Simulation summary

At the HSE06 level, a Ti substitutional on Si in β-N₄Si₃ (charge -1, spin 1/2, about Cs symmetry, nucleus: Si with 4 N at 1.73 to 1.74 Å, 4.58 Å from the atom with the most spin) (remark: the isotropic part lacks core polarization) shows a ²⁹Si isotropic hyperfine coupling constant of -6.39 MHz and an anisotropic ²⁹Si hyperfine constant b (A∥ = a + 2b) of -0.49 MHz.

According to r2SCAN, Ag at an interstitial site in m-HfO₂ (in the most stable geometry along its diffusion pathway) (remark: a rival form or path lies close; not checked against measurements) has a relaxation volume in charge state +1 with the Fermi level at the valence band maximum of 11.5 Å^3 and a defect relaxation volume in charge state +1 at EF = E_CBM of 12.3 Å^3.

According to r2SCAN, Ni on Al's site in Al3Ti (space group I4/mmm) (the 4d Al site, D022 structure) has a defect relaxation volume (256-site supercell) of -5.1 Å^3, a d_min(defect–Al) of 2.61 Å and a net atomic charge of the Ni defect atom from Bader analysis of -1.49 e.

According to rev-vdW-DF2, SiH3(NiPr2) adsorbed on bare θ-TaN(0001), ending in Ta (coverage 1.12 per nm², intact) (remark: the surface is metastable, as it has a lower form; at best metastable, as a reacted form is lower in r2SCAN+rVV10) has a shortest bond from adsorbate Si to surface Ta of 2.59 Å.

According to r²SCAN+rVV10, vacancy-compensated layered hexagonal GaN (buckling fixed at zero, 12.5 cation% Be, 4.17% of N sites vacant) (cell and ions relaxed to zero stress, single Ga₄₂Be₆N₄₆ SQS cell) (remark: not checked against measurements) has an E − Ewz of 448.1 meV per formula unit.

According to ωB97M-V//ωB97X-D3(BJ), the WO₂Br⁺ + Br + 2e⁻ channel in electron ionization of gaseous WO₂Br₂ (remark: not checked against measurements) has a thermochemical threshold at 0 K of 13.27 eV.

At the HSE06 on r²SCAN geometries level, a Zn atom (neighbours O at 1.91, 1.97, 2.05 and 2.12 Å; nearest metal In at 3.04 Å; 2.04 Å from the defect) at an O vacancy (charge +1; the missing O was bonded to 2 Ga and 1 Zn; nearest metals Ga at 1.7 Å, Zn at 2.0 Å, Ga at 2.6 Å, Zn at 3.4 Å and Ga at 3.5 Å) in amorphous In-Ga-Zn-O (In:Ga:Zn = 1:2:1) (remark: a learned potential made the glass; this form is never the stable one in HSE06) shows a site-projected s spin magnetisation (PAW sphere) of 0.003 electrons, a p spin population ρp inside the atom's PAW sphere of 0.007 electrons and a net spin of d character in the atom's projector augmented-wave sphere of 0.010 electrons.

According to r2SCAN, an O atom (neighbours Zn at 1.90 Å (which has 3 O), Zn at 1.96 Å (4 O), Zn at 1.97 Å (4 O), Zn at 2.00 Å (4 O); 2.68 Å from the defect) at an O vacancy (charge +2; the missing O was bonded to 1 In and 2 Zn; nearest metals In at 2.1 Å, Zn at 2.3 Å, Zn at 3.0 Å, Ga at 3.3 Å and Zn at 3.4 Å) in amorphous In-Ga-Zn-O (In:Ga:Zn = 1:3:6) (remark: such values missed their lab check; a learned potential made the glass; the sign means little, as η is near 1) has a ¹⁷O quadrupole coupling constant (C_Q) of 2.04 MHz and a ηQ of 0.91.

At the LAK on r²SCAN geometries level, an H atom (neighbours Ga at 1.67 Å (which has 3 O), Zn at 1.77 Å (3 O); nearest O at 2.67 and 2.73 Å) at an O vacancy holding one H (charge +1; as H on metal; the missing O was bonded to 2 In, 1 Ga and 1 Zn; nearest metals Ga at 1.7 Å, Zn at 2.0 Å, In at 2.6 Å, In at 2.9 Å and Ga at 3.2 Å) in amorphous InGaZnO4 of low density (5.53 g/cm³) (remark: such values missed their lab check, which had only other elements; a learned potential made the glass) shows a nuclear quadrupole coupling constant C_Q of ²H of 0.077 MHz and a ηQ of 0.07.

At the r²SCAN-D4/SMD//B3LYP-D4 with 12 explicit outer waters level, the 2-electron reduction of aqueous [SbF(OH)₅]⁻ to [SbF(OH)₃]⁻ with uptake of 2 H⁺ and loss of 2 H₂O (remark: the method's mean absolute error on like measurements is 0.30 V) shows a standard electrode potential relative to the standard hydrogen electrode (SHE) of 0.38 V.

At the r²SCAN+rVV10//rev-vdW-DF2 level, the surface reaction CH₃CH₂CH₂CH₂_ads → CH₃CH₂CHCH₂_ads + H_ads on single-crystal Mo(110) (remark: the same calculation in rev-vdW-DF2 missed its lab check) shows a forward barrier Ea,fwd, referenced to the adsorbed reactant of 0.27 eV.

At the r²SCAN+rVV10 level, a lone Zn ad-atom directly on GaN(101̄0), with no layer in between (remark: this method missed its lab check on metal adatoms) shows a ΔE_ads from the free atom (negative = exothermic) of -1.203 eV.

According to PBEsol on r²SCAN+rVV10 geometries, a Pca2_1 Hf₀.₅Zr₀.₅O₂ (010) slab in vacuum (6 cation layers) (c as the polar axis, Hf layers alternating with Zr layers, each surface carrying 2 adsorbed HF per 27 Å²) (remark: not checked against measurements; sensitive to the arrangement of H) has a size of the vacuum-level shift from one face to the other of 0.00 eV.

At the ωB97M-V//r²SCAN+rVV10 level, HfCl₄ precursor or reactant on an unpassivated α-Al₂O₃(11̄02) surface (0.82 intact molecules per nm²) (remark: not checked against measurements) shows an Ead (negative values indicate attraction to the surface) of -3.80 eV.

According to r²SCAN+rVV10, a C atom (in CHOS; bonded to H, O and S) of reacted COS (turned into CHOS (with H from the slab, on Ru)) on Ru(0001) slab with H adatoms in threefold fcc sites at full monolayer coverage (adsorbed at a surface density of 0.99 × 10¹⁴ per cm²) (remark: other products may be lower) has a C-H bond distance of 1.11 Å, a C-O bond distance of 1.18 Å, a C-S bond distance of 1.88 Å and a height z (z = 0 at the top heavy atom of the adsorbate-free surface) of 3.1 Å.

At the harmonic transition-state theory on r²SCAN+rVV10//rev-vdW-DF2 level, the surface reaction CCCC(ads) → 2 C2(ads) on Ru/Si-terminated RuSi(110) (CsCl structure) (remark: the same calculation in rev-vdW-DF2 missed its lab check on barriers) shows a log10 of the reverse rate coefficient in s⁻¹ per surface site at 300 °C, for unit coverages of the reacting species of 4.4.

At the binary-encounter-Bethe (BEB) theory on Hartree-Fock orbitals with an ωB97M-V threshold level, gaseous IrMe(CO) (name: carbonyl(methyl)iridium) (remark: not checked against measurements; Hartree-Fock's electronic state may differ from DFT's) shows an electron-impact TICS at 50 eV of 11.8 Å², an electron-impact TICS at 70 eV of 12.4 Å², an electron-impact TICS at 100 eV of 12.2 Å², an electron-impact TICS at 200 eV of 9.87 Å², an electron-impact TICS at 500 eV of 5.92 Å² and an electron-impact TICS at 1000 eV of 3.62 Å².

At the LDA on r²SCAN+rVV10 geometries level, N substituting for O at the 180° domain wall on (010) in ferroelectric orthorhombic (Pca2_1) Hf₀.₅Zr₀.₅O₂ (with the tetragonal pattern reversed and the polar layers in register, which is locally Pbca, cations ordered in planes that alternate along c, at +1% biaxial strain across the polar axis, charge -1, defect at (0.25, 0.25, 0.25) of the non-polar parent's cell, 4-fold O site, one defect per 53 Å² of wall) (remark: not checked against measurements; uncorrected for its images' field, which can attract the wall) shows an E_bind (defect–wall, positive when attractive) of 0.009 eV and an abs(E_domain 1 − E_domain 2) of the defect of 0.008 eV.

At the ωB97M-V without VV10//ωB97X-D3(BJ) level, gaseous BiI (name: bismuth monoiodide) (remark: not checked against measurements) shows a rotationally averaged electronic polarisability in the static limit of 12.6 Å^3.

According to r²SCAN-D4//ωB97X-D3(BJ), the gas-phase ion-pair formation e⁻ + GaCpCl2 → GaCl2⁻ + Cp⁺ + e⁻ (remark: not checked against measurements) has a thermochemical threshold at 0 K of 7.76 eV.

According to PBEsol on rescaled r²SCAN geometries, the Cl_Cu-O_i pair in cubic Cu (space group Fm3̄m, cubic) (supercell with 108 lattice sites) (remark: not checked against measurements) has an Eb of the most stable configuration found (Eb > 0 for attraction) of 0.473 eV.

According to optB88-vdW//rev-vdW-DF2, Ir(CH₂CHCH₂)(CO)₃/Ir(111) (remark: the same calculation in rev-vdW-DF2 missed its lab check on binding energies; a bond is so stretched that an adsorbate may be little more than its pieces; a ligand is bound by another atom than usual; some starts fell apart, so it may be short-lived) has a ΔG of adsorption at 200 °C and a pressure of 10 Pa, harmonic adsorbate model of -2.18 eV, a ΔG of adsorption at 300 °C and a pressure of 10 Pa, harmonic adsorbate model of -1.85 eV and a ΔG of adsorption at 400 °C and a pressure of 10 Pa, harmonic adsorbate model of -1.53 eV.

According to r²SCAN+rVV10, the reaction Si-O + HF → Si-F + H-O of one molecule with one Si-O bond in Si₄O₅N₂ (amorphous) (for one representative 1.61 Å Si–O bond, attacked Si coordinated by 2 O and 2 N, leaving O by 2 Si, Si–O–Si angle 167°) (remark: not checked against measurements; a learned potential made the glass) has a pre-reaction complex (PRC) formation energy from the free gas molecule and the empty glass host of -0.44 eV.

According to RPBE, S at the coincidence interface of Ir(111) with TiN(001) (one solute atom per 1.02 nm², matched at 16:11 surface cells, rotated by 4.3°, TiN strained by 3.6% and 0.3%) (remark: the same calculation in r2SCAN missed its lab check; an idealized interface, with no sites tried inside the TiN) has a solute-induced change in the work of separation per solute atom in the Rice-Wang model, solute on the TiN side after fracture (negative = embrittling) of -1.79 eV.

At the transition-state theory on rev-vdW-DF2//r²SCAN+rVV10 level, the reaction O-H* + Mo(PhEt)2 → O-Mo(PhEt)(PhEt·H)* (Mo(PhEt)2 = bis(ethylbenzene)molybdenum) at a full inhibitor layer of trimethoxy(propyl)silane (bound by Si(nPr)(OMe)3 + H* → SiC5H13O2* + CH4O; 2.8 per nm²), less one molecule per cell, on amorphous SiO2 with 4.1 OH per nm² (1.45 nm² cell, gas at 10 Pa) (remark: not checked against measurements; a spectator ligand has slipped on or left its metal; an unconfirmed saddle; one patch of a glass that a learned potential made; the slab has a lower form; with estimated vibrations) shows a log10(k_rev/s⁻¹) at 250 °C of 9.5.

According to scalar-relativistic Hartree-Fock, an isolated pair of neutral Y and Bi atoms (lowest electronic state found, head-on collision, by centre-of-mass energy) (remark: not checked against measurements; lacks spin-orbit coupling, which matters here) has a minimum internuclear distance at a collision energy of 1 eV of 2.422 Å, a minimum internuclear distance at a collision energy of 3 eV of 2.220 Å, a minimum internuclear distance at a collision energy of 10 eV of 1.942 Å, a minimum internuclear distance at a collision energy of 30 eV of 1.633 Å, a minimum internuclear distance at a collision energy of 100 eV of 1.290 Å and a minimum internuclear distance at a collision energy of 300 eV of 1.003 Å.

At the scalar-relativistic r²SCAN level, an isolated pair of neutral Mg and Ar atoms (lowest electronic state found) shows an energy of the highest occupied orbital at an internuclear distance of 2.6 Å of -4.26 eV, an energy of the highest occupied orbital at an internuclear distance of 2.8 Å of -4.40 eV, an energy of the highest occupied orbital at an internuclear distance of 3 Å of -4.52 eV, an energy of the highest occupied orbital at an internuclear distance of 3.25 Å of -4.63 eV, an energy of the highest occupied orbital at an internuclear distance of 3.5 Å of -4.70 eV and an energy of the highest occupied orbital at an internuclear distance of 3.75 Å of -4.75 eV.

At the HSE06 level, polar o-ZrO₂ with 6.25% of the cations replaced by Ge (zero stress, single Zr₃₀Ge₂O₆₄ SQS, single domain, axis 1 ∥ long axis, axis 3 ∥ P (fluorite reference)) (remark: not checked against measurements) shows an elastic stiffness C11 of 267 GPa, an elastic stiffness C22 of 382 GPa, an elastic stiffness C33 of 388 GPa, an elastic stiffness C23 of 133 GPa, an elastic stiffness C13 of 76 GPa and an elastic stiffness C12 of 106 GPa.

At the PBEsol + Boltzmann transport with electron-phonon scattering level, L12 LaTl₃ (space group Pm3̄m, cubic) (remark: the same calculation in r2SCAN missed its lab check on Hall coefficients for a constant mean free path) shows a weak-field ordinary Hall coefficient at 295 K of -2.82 ×10⁻¹⁰ m³/C and a μ_Hall (T = 295 K, e-ph scattering only) of 14 cm2/V·s.

At the CCSD(T)//ωB97X-D3(BJ) level, the gas-phase ion-pair formation e⁻ + WF2(NH2) → WF(NH2)⁺ + F⁻ + e⁻ (remark: not checked against measurements; a ground state's spin is unsure) shows a thermochemical threshold at 0 K of 9.87 eV.

According to RPBE on r²SCAN+rVV10 geometries, single Mo atom on suspended pristine single-layer h-BN, 4% biaxial tension applied (remark: not checked against measurements; assumes that the spin changes freely) has a permeation barrier across the sheet, referenced to the landing site of 4.41 eV.

According to rev-vdW-DF2, SiCl₃N(CH₃)₂ adsorbed on the Si-terminated (112) surface of tetragonal MoSi₂ (remark: this method missed its lab check on binding energies) has a ΔG of adsorption at 200 °C and a pressure of 10 Pa, harmonic adsorbate model of 0.49 eV, a ΔG of adsorption at 300 °C and a pressure of 10 Pa, harmonic adsorbate model of 0.78 eV and a ΔG of adsorption at 400 °C and a pressure of 10 Pa, harmonic adsorbate model of 1.07 eV.